Simulation summary

| compound | symmetry | case | functional | remark | result |
|---|---|---|---|---|---|
| ZrCu2Zn | Fm-3m | - | DFT-PBE | - | shear modulus of elasticity 44 GPa; Young's modulus E 117 GPa |
| sulfur dibromide | Cc, #9 | - | r²SCAN+rVV10 | - | static dielectric constant κ 6.2 |
| SrCaCu₄O₄ | I-4m2, #119 | treated as non-magnetic | DFT (r2SCAN) | - | V/N 13.9 A^3/atom |
| Y2VO4(PO4) | I-4m2 | - | r²SCAN+U | - | theoretical density 4.23 g/cm³; energy relative to competing phases 6 meV per atom |
| LiTiCl₃ | P6₃22, #182 | - | r²SCAN+U | the magnetic order is undecided | largest atom-resolved magnetic moment 1.62 Bohr magnetons; magnetization 0.00 T; lowest energy among non-FM spin configurations, referenced to FM 0.0 meV per magnetic atom |
| SrSn2ICl5 | Ama2 | - | the learned potential PET-MAD, at its own relaxed structure and not DFT's | - | mean atomic volume of the MLFF-optimized structure 29.37 A^3/atom; E_f (MLIP energies, MLIP-relaxed geometries) -1.611 eV atom⁻¹; MLIP energy above competing phases (MLIP-relaxed structures) 11 meV per atom |
| Cs₂NaLaI₆ | Fm-3m, #225 | - | r²SCAN+rVV10 | - | net magnetization 0.00 Bohr magnetons per atom |
| HfZrIrGe | Pmmn | - | DFT-PBE | - | formation energy from the elements -0.88 eV atom⁻¹ |
| LaPtSb | F-43m, #216 | - | r²SCAN+rVV10 | - | shear modulus of elasticity 30.2 GPa; Young's modulus E 82 GPa |
| Mg₂SnSe₄ | I-4, #82 | - | HSEsol | - | calculated minimum direct band gap 2.32 eV; theoretical density 4.21 g/cm³; energy relative to competing phases 53 meV per atom |
| TiPdSb₄ | I422, #97 | - | DFT (r2SCAN) | - | theoretical density 8.08 g/cm³; energy relative to competing phases 113 meV per atom; cohesive energy per atom 3.43 eV atom⁻¹; Fermi-level density of states 0.44 per eV per atom |
| NiGeSe | Pca2₁, #29 | - | DFT (r2SCAN) | - | V/N 16.2 A^3/atom |
| LaGdCo₂O₆ | Pmn2₁, #31 | - | DFT (r2SCAN) | - | theoretical density 7.80 g/cm³; energy relative to competing phases 4 meV per atom; cohesive energy per atom 5.99 eV atom⁻¹ |
| CrH2 | Pnnm | - | DFT (r2SCAN) | - | V/N 7.5 A^3/atom |
| potassium hexafluorohafnate | Cmcm, #63 | - | hybrid DFT (HSE06) | - | calculated VBM–CBM gap 9.15 eV |
| Na₂HgTl₃Bi₂ | Cmmm, #65 | - | DFT (r2SCAN) | - | formation energy from the elements -0.15 eV atom⁻¹ |
| zinc-blende BeS | F-43m | - | hybrid DFT (HSE06) | - | V/N 14.3 A^3/atom |
| LiCaF₃ | R3c, #161 | - | r²SCAN+rVV10 | - | V/N 11.0 A^3/atom |
| Ca5Fe3O12 | P-1 | - | r²SCAN+U | - | largest atom-resolved magnetic moment 3.44 Bohr magnetons; magnetization 0.51 T |
| MgFeMo2O8 | P1 | - | r²SCAN+U | - | V/N 12.6 A^3/atom |
| LiRuSn₄ | I4/mcm, #140 | - | rev-vdW-DF2 | - | theoretical density 7.75 g/cm³; energy relative to competing phases -33 meV per atom; Fermi-level density of states 0.45 per eV per atom |
| KCu₂S₂ | I4/mmm, #139 | - | PET-OMAD, quasi-harmonic to first order (on a structure that the potential relaxed and DFT didn't) | - | thermodynamic Grüneisen parameter at 300 K computed with a machine-learned interatomic potential 1.14 |
| TlCu₂NbS₄ | P2, #3 | - | r²SCAN+rVV10 | - | V/N 24.3 A^3/atom |
| CoMnSe₂ | Pna2₁, #33 | - | DFT (r2SCAN) | - | theoretical density 4.89 g/cm³; energy relative to competing phases 14 meV per atom |